{"formula": "the reaction Si2H6* + Br* → SiH3SiH2* + HBr* on Si-terminated NbSi2(10-12)", "xc": "r2SCAN+rVV10//rev-vdW-DF2", "remark": "the same calculation in rev-vdW-DF2 missed its lab check", "activation barrier with respect to the separately adsorbed reactants [eV]": 1.69}
{"formula": "reaction Al(C2H5)3Cl* + Rh(PF3)2* → Al(C2H5)2Cl* + Rh(C2H5)(PF3)2* on the Al/Rh-terminated RhAl(110) surface", "xc": "r2SCAN+rVV10//rev-vdW-DF2", "remark": "the same calculation in rev-vdW-DF2 missed its lab check; only an estimate, as no saddle converged; further bonds break past the saddle", "activation barrier with respect to the separately adsorbed reactants [eV]": 1.11}
{"formula": "surface step CH3C(CH2)CH3* + O* → CH3C(CH2)CH2* + OH* on the (110) face of molybdenum", "xc": "RPBE//rev-vdW-DF2", "activation barrier with respect to the separately adsorbed reactants [eV]": 1.34}
{"formula": "reaction HCl* + O* → OH* + Cl* on Al-terminated γ-TiAl(110)", "xc": "rev-vdW-DF2", "remark": "this method missed its lab check", "activation barrier with respect to the separately adsorbed reactants [eV]": 0.07}
{"formula": "conversion of N2H4* and O* to NH2NH* and OH* on the mixed Mo–N termination of β-Mo2N(001)", "xc": "RPBE//rev-vdW-DF2", "remark": "a lower minimum lies just before the saddle; the top lies below the separated reactants or products", "activation barrier with respect to the separately adsorbed reactants [eV]": -0.09}
{"formula": "surface step C2H4* + O* → CH2CH* + OH* on the (111) face of iridium", "xc": "rev-vdW-DF2", "remark": "this method missed its lab check", "activation barrier with respect to the separately adsorbed reactants [eV]": 1.26}
{"formula": "Al(C2H5)3I(a) + Cu(a) → Al(C2H5)2I(a) + Cu(C2H5)(a) on θ-CuAl2(001) (Al-terminated)", "xc": "rev-vdW-DF2", "remark": "this method missed its lab check; the surface itself rearranges; the saddle is only one stage's, and another may be higher; DFT didn't follow the whole path; further bonds break past the saddle", "activation barrier with respect to the separately adsorbed reactants [eV]": 0.72}
{"formula": "reaction SiCH3* + H* → CH4* + Si* on Si-terminated C49-TiSi2(021) (axes a < c < b)", "xc": "r2SCAN+rVV10//rev-vdW-DF2", "remark": "the same calculation in rev-vdW-DF2 missed its lab check", "activation barrier with respect to the separately adsorbed reactants [eV]": 2.25}
{"formula": "the reaction H2O* + Br* → HBr* + OH* on Si-terminated tetragonal MoSi2(112)", "xc": "RPBE//rev-vdW-DF2", "remark": "a lower minimum lies just before the saddle; the top lies below the separated reactants or products", "activation barrier with respect to the separately adsorbed reactants [eV]": 0.36}
{"formula": "cyclo[C(C(C)(CH3))CCC(CH)CHCH]* + O* → cyclo[C(C(C)(CH3))CCC(C)CHCH]* + OH* on Ru(0001)", "xc": "RPBE//rev-vdW-DF2", "activation barrier with respect to the separately adsorbed reactants [eV]": 1.69}
{"formula": "ScCl2* + H* → ScCl* + HCl* on Al3Sc(111) (Al/Sc termination)", "xc": "rev-vdW-DF2", "remark": "this method missed its lab check; only an estimate, as no saddle converged", "activation barrier with respect to the separately adsorbed reactants [eV]": 2.83}
{"formula": "the reaction C2H2* + O* → CHC* + OH* on W(110)", "xc": "r2SCAN+rVV10//rev-vdW-DF2", "remark": "the same calculation in rev-vdW-DF2 missed its lab check", "activation barrier with respect to the separately adsorbed reactants [eV]": 2.02}
{"formula": "the reaction TiI4* + H* → TiI3* + HI* on N/Ti-terminated TiN(100)", "xc": "RPBE//rev-vdW-DF2", "remark": "an adsorbed state has a lower form, perhaps behind a barrier; a lower path, on which other bonds change too, may exist; DFT didn't follow the whole path", "activation barrier with respect to the separately adsorbed reactants [eV]": 0.54}
{"formula": "Hf(NH2)Cl3* + H* → Hf(NH2)Cl2* + HCl* on HfN(100) (Hf/N termination)", "xc": "optB88-vdW//rev-vdW-DF2", "remark": "the same calculation in rev-vdW-DF2 missed its lab check; the program warned about an electronic state; freeing the products takes more than this barrier; a much lower path may exist; probably too high; only an estimate, as no saddle converged; a reactant or product has no intact minimum", "activation barrier with respect to the separately adsorbed reactants [eV]": 3.18}
{"formula": "surface step RhCl(PF3)2* + Si* → Rh(PF3)2* + SiCl* on the (211) face of rhodium", "xc": "RPBE//rev-vdW-DF2", "remark": "a bond is so stretched that an adsorbate may be little more than its pieces; the barrier may be far too high, as the path may not begin at the reactant's lowest pose; only an estimate, as no saddle converged; further bonds break past the saddle", "activation barrier with respect to the separately adsorbed reactants [eV]": 1.15}
{"formula": "reaction Co(Me-amd)2* + H* → Co(Me-amd)* + HMe-amd* on Co/Si-terminated CoSi(100)", "case": "HMe-amd: N,N'-dimethylacetamidine, Me-amd: N,N'-dimethylacetamidinate", "xc": "RPBE//rev-vdW-DF2", "remark": "the barrier may be too low, as DFT didn't follow the whole path; the barrier may be far too high, as the path may not begin at the reactant's lowest pose", "activation barrier with respect to the separately adsorbed reactants [eV]": 1.24}
{"formula": "the reaction H2* + F* → HF* + H* on Al-terminated Al3Ta(110)", "xc": "optB88-vdW//rev-vdW-DF2", "remark": "the same calculation in rev-vdW-DF2 missed its lab check", "activation barrier with respect to the separately adsorbed reactants [eV]": 1.60}
{"formula": "surface step C2H5* + O* → CH3CH* + OH* on the (111) face of copper", "xc": "optB88-vdW//rev-vdW-DF2", "remark": "the same calculation in rev-vdW-DF2 missed its lab check", "activation barrier with respect to the separately adsorbed reactants [eV]": 1.16}
{"formula": "surface step H2O* + Cl* → HCl* + OH* on the (0001) face of cobalt", "xc": "r2SCAN+rVV10//rev-vdW-DF2", "remark": "the same calculation in rev-vdW-DF2 missed its lab check", "activation barrier with respect to the separately adsorbed reactants [eV]": 1.20}
{"formula": "the reaction NH3* + F* → NH2* + HF* on Al/Ir-terminated IrAl(110)", "xc": "optB88-vdW//rev-vdW-DF2", "remark": "the same calculation in rev-vdW-DF2 missed its lab check; a lower minimum lies just before the saddle", "activation barrier with respect to the separately adsorbed reactants [eV]": 1.14}
{"formula": "H2O* + Cl* → HCl* + OH* on NiSi(111) (Ni/Si termination)", "xc": "RPBE//rev-vdW-DF2", "activation barrier with respect to the separately adsorbed reactants [eV]": 0.48}
{"formula": "reaction Co(EtCp)2* + H* → Co(EtCp)* + EtCpH* on Al/Co-terminated CoAl(110)", "case": "EtCpH: 1-ethylcyclopentadiene", "xc": "optB88-vdW//rev-vdW-DF2", "remark": "the same calculation in rev-vdW-DF2 missed its lab check; DFT didn't follow the whole path", "activation barrier with respect to the separately adsorbed reactants [eV]": 1.25}
{"formula": "the reaction dmap* + N2H4* → Hdmap* + NH2NH* on Ni(111)", "case": "Hdmap: 1-dimethylamino-2-propanol, dmap: 1-dimethylamino-2-propoxide", "xc": "rev-vdW-DF2", "remark": "this method missed its lab check; the saddle is only one stage's, and another may be higher; DFT didn't follow the whole path", "activation barrier with respect to the separately adsorbed reactants [eV]": 0.78}
{"formula": "Ru(CH3)F4* + H* → RuF4* + CH4* on Al-terminated RuAl(100)", "xc": "r2SCAN+rVV10//rev-vdW-DF2", "remark": "the same calculation in rev-vdW-DF2 missed its lab check; the saddle is only one stage's, and another may be higher; a much lower path may exist; DFT didn't follow the whole path", "activation barrier with respect to the separately adsorbed reactants [eV]": 1.28}